Computed values

Crystal  Space group  Case  Functional  N(E) within ~0.4 eV of EF [states/eV per atom]
BiSbAs2  R3m  Sn on the Sb site, on 1 of 7 sublattice sites  rVV10  0.198